1. Tl5SrTiNbSe8 (space group Pc), (11-1) surface: r2SCAN+rVV10 specific surface energy 0.3 J m-2
2. Ac8Sn4O3 (space group P4mm): r2SCAN+rVV10 magnetic moment 0.0 μ_B/atom
3. (11-20)-oriented Tc3H surface (space group R-3c): DFT (r2SCAN) electron work function 4.7 eV
4. (331)-oriented HgMgSi surface (space group F-43m): DFT (r2SCAN) specific surface energy 0.6 J m-2
5. Pb2Se7O16 (space group P1): DFT-PBEsol magnetic moment 0.0 μ_B/atom
6. Rb4Ga4Ge19 (space group P-43n): hybrid DFT (HSE06) calculated E_gap 1.1 eV
7. Na7As (space group P4/mmm): r2SCAN, for the best-conducting or the mean polarisation energy of the lowest-lying plasmon mode for the most conducting or the mean polarization 8.48 eV
8. (111)-oriented Al5Hf2Si surface (space group P-4m2): DFT (r2SCAN) electron work function 4.1 eV
9. MoLu2O6 (space group C2/c), temperature: 300: Boltzmann equation in the hybrid HSE06 average lattice thermal conductivity at room temperature from the Boltzmann transport equation (HSE06) 2.40 W/(m·K), LTC in the most thermally resistive direction at room temperature from the phonon Boltzmann equation at the HSE06 level 2.10 W/(m·K), highest-to-lowest directional ratio of lattice thermal conductivity κ_l at room temperature obtained by solving the BTE with HSE06 1.36, average phonon linewidth as a percentage of frequency at room temperature from a BTE calculation at the HSE06 level 2.67 %, coherence (tunnelling) conductivity normalised to total κ_L at room temperature (HSE06 + BTE) 22.95 %
10. ZnCdGe2O6 (space group R3): hybrid DFT (HSE06) calculated E_gap 3.2 eV
11. MnBeO2 (space group I-42d), temperature: 300, grain: 20: Boltzmann equation in r2SCAN+U mean phonon Γ/ω at room temperature (r2SCAN+U BTE) 0.87 %, relative contribution of phonon coherences to the lattice thermal conductivity at room temperature (BTE, r2SCAN+U) 1.44 %
12. (3-2-12)-oriented IrHg3O6 surface (space group R-3): DFT (r2SCAN) specific surface energy 0.4 J m-2
13. 6R-CaGe2: G0W0 from r2SCAN inelastic lifetime τ of 2 eV electrons in the G0W0 approximation 9.0 fs, inelastic mean free path of electrons at 2 eV from one-shot GW 3.2 nm, inelastic mean free path of electrons at 5 eV from one-shot GW 0.8 nm, G0W0 hole lifetime at 2 eV 12.6 fs, inelastic scattering length of holes at 2 eV in the G0W0 approximation 5.7 nm
14. Nb3ScO6 (space group R-3): r2SCANh magnetic moment 0.0 μ_B/atom
15. Zr2PtSe6 (space group P-31m), start: r²SCAN, carriers: electrons: G0W0 from r2SCAN, with spin-orbit coupling where it matters, at 300 K G0W0 electron density-of-states effective mass 2.37 m_0
16. In3Zn2CdLi3As3P3 (space group Pmm2): DFT (r2SCAN) mean atomic volume 21 Å³ per atom
17. PtMgSi6 (space group R-3): DFT (r2SCAN) magnetic moment 0.0 μ_B/atom
18. TaScO4 (space group I-4m2): DFT (r2SCAN) magnetic moment 0.0 μ_B/atom
19. VS (space group Cmcm): hybrid DFT (HSE06) calculated E_g^dir 2.43 eV
20. CdSiP2 (space group Pna2_1): TASK calculated smallest vertical gap minus fundamental gap at the TASK level 0.00 eV
21. Bi3K (space group Pm-3m): r2SCAN+rVV10 mean atomic volume 31 Å³ per atom
22. ZrAsTe (space group C2/m): DFT (r2SCAN) formation energy from the elements -0.7 eV/atom
23. IrSiSe (space group P2_1/c), carriers: holes: HSE06 with spin-orbit coupling where it matters, averaged at 300 K, over all directions ⟨m_h*⟩ (HSE06) 0.50 m_0
24. YTe2 (space group P4/nmm), (111) surface: r2SCAN+rVV10 specific surface energy 0.5 J m-2